First-principles data

Calculations on an In atom (bonded to 5 O and 1 H; to 6 O without the defect; 2.25 Å from the defect) at an O vacancy holding one H (charge +1; as H on metal; the missing O was bonded to 1 In and 2 Ga; nearest metals Ga at 1.8 Å, In at 2.2 Å, Ga at 2.5 Å, Ga at 3.4 Å and Ga at 3.8 Å) in amorphous phase of In-Ga-Zn-O with 2:3:1 cation stoichiometry with HSE06 on r²SCAN geometries (remark: such values missed their lab check, which had only other elements; a learned potential made the glass) yield a quadrupole coupling C_Q of ¹¹⁵In of 151 MHz.
Calculations on an In atom (bonded to 6 O; 3.59 Å from the defect) at an O vacancy with one H 3.8 Å away (charge -1; as H on metal; the missing O was bonded to 1 Ga and 2 Zn; the metals nearest to the vacant site are In at 1.6 Å, In at 1.8 Å, Zn at 1.9 Å, Zn at 3.5 Å and In at 3.6 Å) in amorphous phase of In-Ga-Zn-O with 5:1:3 cation stoichiometry with HSE06 on r²SCAN geometries (remark: such values missed their lab check, which had only other elements; a learned potential made the glass; it may ionize in a larger cell; metals trap two of the electrons, and in HSE06 such forms are almost never as stable as charge +1) yield a quadrupole coupling C_Q of ¹¹⁵In of -237 MHz.
With r2SCAN, we obtain for an In atom (bonded to 5 O; 3.26 Å from the defect) at an O vacancy (charge +2; the missing O was bonded to 1 In and 3 Zn; nearest metals Zn at 1.8 Å, Zn at 2.0 Å, In at 2.7 Å, Zn at 2.7 Å and In at 3.3 Å) in amorphous indium zinc oxide with an atomic In:Zn ratio of 2:1 (remark: such values missed their lab check, which had only other elements; a learned potential made the glass) a quadrupole coupling C_Q of ¹¹⁵In of 261 MHz and a field-gradient asymmetry η of 0.69.
Calculations on an In atom (bonded to 6 O; 3.44 Å from the defect) at an O vacancy holding one H (charge -1; as H on metal; the missing O was bonded to 3 In and 1 Zn; nearest metals In at 2.1 Å, In at 2.1 Å, Zn at 2.2 Å, In at 2.6 Å and Zn at 3.7 Å) in amorphous In-Ga-Zn oxide (In:Ga:Zn = 10:1:1) with LAK on r²SCAN geometries (remark: such values missed their lab check, which had only other elements; a learned potential made the glass; it may ionize in a larger cell; metals trap two of the electrons, and in HSE06 such forms are almost never as stable as charge +1) yield a quadrupole coupling C_Q of ¹¹⁵In of 151 MHz.
Calculations on an In atom (bonded to 5 O and 1 H; to 6 O without the defect; 1.97 Å from the defect) at an O vacancy holding one H (charge -1; as H on metal; the missing O was bonded to 4 In; nearest metals In at 2.0 Å, In at 2.2 Å, In at 2.3 Å, In at 2.4 Å and Zn at 3.3 Å) in amorphous indium zinc oxide with an atomic In:Zn ratio of 5:1 with HSE06 on r²SCAN geometries (remark: such values missed their lab check, which had only other elements; a learned potential made the glass; it may ionize in a larger cell; metals trap two of the electrons, and in HSE06 such forms are almost never as stable as charge +1) yield a quadrupole coupling C_Q of ¹¹⁵In of -115 MHz.
Calculations on an In atom (bonded to 6 O; 3.92 Å from the defect) at interstitial H (charge -1; as a hydroxyl; nearest metals In at 2.6 Å, In at 2.7 Å, In at 2.7 Å, In at 2.7 Å and In at 2.9 Å) in a-In2O3 with HSE06 on r²SCAN geometries (remark: such values missed their lab check, which had only other elements; a learned potential made the glass; it may ionize in a larger cell; metals trap two of the electrons, and in HSE06 such forms are almost never as stable as charge +1; the sign means little, as η is near 1) yield a quadrupole coupling C_Q of ¹¹⁵In of 165 MHz.
With r2SCAN, we obtain for an In atom (bonded to 6 O; 3.52 Å from the defect) at an O vacancy with one H 3.9 Å away (charge -1; as H on metal; the missing O was bonded to 1 In, 2 Ga and 1 Zn; the metals nearest to the vacant site are Ga at 1.8 Å, In at 2.0 Å, In at 2.2 Å, Zn at 2.5 Å and In at 3.2 Å) in amorphous phase of In-Ga-Zn-O with 1:2:1 cation stoichiometry (remark: such values missed their lab check, which had only other elements; a learned potential made the glass; the structure isn't a minimum in HSE06; metals trap two of the electrons, and in HSE06 such forms are almost never as stable as charge +1) a quadrupole coupling C_Q of ¹¹⁵In of -410 MHz and a field-gradient asymmetry η of 0.59.
With r²SCAN with semicore states, we obtain for an In atom (bonded to 6 O at 2.04 to 2.33 Å) in amorphous phase of In-Ga-Zn-O with 3:1:1 cation stoichiometry (defect-free, quenched sample 5) (remark: such values missed their lab check, which had only other elements; a learned potential made the glass) a quadrupole coupling C_Q of ¹¹⁵In of 214 MHz.
Calculations on an In atom (bonded to 6 O at 2.13 to 2.53 Å) in amorphous phase of In-Ga-Zn-O with 4:1:1 cation stoichiometry (defect-free, quenched sample 7) with r²SCAN with semicore states (remark: such values missed their lab check, which had only other elements; a learned potential made the glass) yield a quadrupole coupling C_Q of ¹¹⁵In of 186 MHz.
Calculations on an In atom (with a share of the trapped electrons; neighbours O at 2.13, 2.15 and 2.16 Å; nearest metal Ga at 2.64 Å; 1.73 Å from the defect) at an O vacancy with one H 2.3 Å away (charge -1; as H on metal; the missing O was bonded to 1 In and 2 Ga; the metals nearest to the vacant site are Ga at 1.7 Å, In at 1.7 Å, Ga at 2.2 Å, Zn at 3.2 Å and In at 3.2 Å) in amorphous phase of In-Ga-Zn-O with 2:1:1 cation stoichiometry with HSE06 on r²SCAN geometries (remark: such values missed their lab check, which had only other elements; a learned potential made the glass; it may ionize in a larger cell; metals trap two of the electrons, and in HSE06 such forms are almost never as stable as charge +1) yield a quadrupole coupling C_Q of ¹¹⁵In of 304 MHz and a field-gradient asymmetry η of 0.81.
With LAK on r²SCAN geometries, we obtain for an In atom (neighbours O at 2.12, 2.17, 2.18 and 2.20 Å; H at 1.86 Å; nearest metal Zn at 3.17 Å; 1.86 Å from the defect) at an O vacancy with one H 2.0 Å away (charge -1; as H on metal; the missing O was bonded to 1 In, 1 Ga and 1 Zn; the metals nearest to the vacant site are Zn at 1.6 Å, Ga at 1.7 Å, In at 2.3 Å, Zn at 3.4 Å and In at 3.4 Å) in amorphous phase of In-Ga-Zn-O with 5:1:6 cation stoichiometry (remark: such values missed their lab check, which had only other elements; a learned potential made the glass; it may ionize in a larger cell; metals trap two of the electrons, and in HSE06 such forms are almost never as stable as charge +1) a quadrupole coupling C_Q of ¹¹⁵In of 165 MHz and a field-gradient asymmetry η of 0.81.
With HSE06 on r²SCAN geometries, we obtain for an In atom (with a share of the trapped electrons; neighbours O at 2.08, 2.12 and 2.17 Å; nearest metal Ga at 2.51 Å; 5.37 Å from the defect) at an O vacancy holding one H (charge -1; as H on metal; the missing O was bonded to 3 Ga; nearest metals Ga at 1.6 Å, Ga at 2.1 Å, Ga at 2.9 Å, In at 3.1 Å and In at 3.4 Å) in amorphous In-Ga oxide (In:Ga = 1:2) (remark: such values missed their lab check, which had only other elements; a learned potential made the glass; metals trap two of the electrons, and in HSE06 such forms are almost never as stable as charge +1; includes a lasting rearrangement of the glass) a quadrupole coupling C_Q of ¹¹⁵In of -434 MHz and a field-gradient asymmetry η of 0.61.
With LAK on r²SCAN geometries, we obtain for an In atom (bonded to 5 O; to 6 O without the defect; 3.63 Å from the defect) at interstitial H (charge -1; as H on metal; nearest metals In at 1.8 Å, In at 2.0 Å, In at 3.0 Å, In at 3.4 Å and Ga at 3.5 Å) in amorphous indium gallium oxide with an atomic In:Ga ratio of 2:1 (remark: such values missed their lab check, which had only other elements; a learned potential made the glass; usually not the lowest form at this charge; includes a lasting rearrangement of the glass) a quadrupole coupling C_Q of ¹¹⁵In of 327 MHz.
Calculations on an In atom (with a share of the trapped electrons; neighbours O at 2.12, 2.14, 2.16, 2.18 and 2.20 Å; nearest metal Ga at 3.04 Å; 2.37 Å from the defect) at an O vacancy (charge 0; the missing O was bonded to 3 In and 1 Ga; nearest metals In at 1.7 Å, In at 2.0 Å, In at 2.4 Å, Ga at 2.4 Å and Ga at 3.4 Å) in amorphous In-Ga oxide (In:Ga = 1:1) with LAK on r²SCAN geometries (remark: such values missed their lab check, which had only other elements; a learned potential made the glass) yield a quadrupole coupling C_Q of ¹¹⁵In of 261 MHz and a field-gradient asymmetry η of 0.21.
With HSE06 on r²SCAN geometries, we obtain for an In atom (bonded to 4 O; 2.64 Å from the defect) at an O vacancy holding two H (charge 0; as two H on metals; the missing O was bonded to 1 In, 1 Ga and 1 Zn; nearest metals Ga at 1.7 Å, Zn at 2.0 Å, In at 2.6 Å, Zn at 3.0 Å and In at 3.6 Å) in InGaZnO4 (amorphous, low density, 5.24 g/cm³) (remark: such values missed their lab check, which had only other elements; a learned potential made the glass; includes a lasting rearrangement of the glass) a quadrupole coupling C_Q of ¹¹⁵In of 445 MHz.
With LAK on r²SCAN geometries, we obtain for an In atom (bonded to 5 O; 2.69 Å from the defect) at interstitial H (charge +1; as a hydroxyl; nearest metals Zn at 2.4 Å, In at 2.7 Å, In at 2.7 Å, Zn at 2.9 Å and Zn at 3.0 Å) in amorphous phase of In-Ga-Zn-O with 2:1:3 cation stoichiometry (remark: such values missed their lab check, which had only other elements; a learned potential made the glass) a quadrupole coupling C_Q of ¹¹⁵In of -190 MHz.
With LAK on r²SCAN geometries, we obtain for an In atom (bonded to 5 O at 2.07 to 2.18 Å) in amorphous indium gallium oxide with an atomic In:Ga ratio of 3:1 (defect-free, quenched sample 8) (remark: such values missed their lab check, which had only other elements; a learned potential made the glass) a quadrupole coupling C_Q of ¹¹⁵In of -185 MHz.
With HSE06 on r²SCAN geometries, we obtain for an In atom (with a share of the trapped electrons; neighbours O at 2.08, 2.13, 2.16 and 2.19 Å; nearest metal In at 2.90 Å; 4.51 Å from the defect) at interstitial H (charge -1; as a hydroxyl; nearest metals Ga at 2.4 Å, In at 2.5 Å, In at 2.8 Å, In at 3.0 Å and In at 3.6 Å) in amorphous phase of In-Ga-Zn-O with 3:2:1 cation stoichiometry (remark: such values missed their lab check, which had only other elements; a learned potential made the glass; it may ionize in a larger cell; metals trap two of the electrons, and in HSE06 such forms are almost never as stable as charge +1) a quadrupole coupling C_Q of ¹¹⁵In of 122 MHz and a field-gradient asymmetry η of 0.47.
With r2SCAN, we obtain for an In atom (neighbours O at 2.02, 2.11, 2.14 and 2.23 Å; nearest metal Ga at 2.95 Å; 2.4 Å from the defect) at an O vacancy (charge +2; the missing O was bonded to 2 In and 1 Ga; nearest metals Ga at 2.0 Å, In at 2.4 Å, In at 2.4 Å, Zn at 3.1 Å and Ga at 3.3 Å) in amorphous In-Ga-Zn oxide (In:Ga:Zn = 2:1:2) (remark: such values missed their lab check, which had only other elements; a learned potential made the glass) a quadrupole coupling C_Q of ¹¹⁵In of -307 MHz and a field-gradient asymmetry η of 0.44.
Calculations on an In atom (with a share of the trapped electrons; neighbours O at 2.15, 2.21, 2.28, 2.31 and 2.34 Å; nearest metal Zn at 2.74 Å; 1.95 Å from the defect) at an O vacancy (charge 0; the missing O was bonded to 3 In and 2 Zn; nearest metals Zn at 1.6 Å, In at 1.9 Å, In at 2.4 Å, Zn at 2.4 Å and In at 2.7 Å) in amorphous indium zinc oxide with an atomic In:Zn ratio of 1:2 with LAK on r²SCAN geometries (remark: such values missed their lab check, which had only other elements; a learned potential made the glass; includes a lasting rearrangement of the glass) yield a quadrupole coupling C_Q of ¹¹⁵In of -163 MHz and a field-gradient asymmetry η of 0.19.
Calculations on an In atom (with a share of the trapped electrons; neighbours O at 2.13, 2.19 and 2.21 Å; nearest metal Ga at 2.80 Å; 4.32 Å from the defect) at interstitial H (charge -1; as a hydroxyl; nearest metals Ga at 2.3 Å, Zn at 2.6 Å, Ga at 2.6 Å, In at 2.8 Å and Zn at 2.9 Å) in amorphous In-Ga-Zn oxide (In:Ga:Zn = 1:4:1) with HSE06 on r²SCAN geometries (remark: such values missed their lab check, which had only other elements; a learned potential made the glass; metals trap two of the electrons, and in HSE06 such forms are almost never as stable as charge +1; includes a lasting rearrangement of the glass) yield a quadrupole coupling C_Q of ¹¹⁵In of -362 MHz and a field-gradient asymmetry η of 0.45.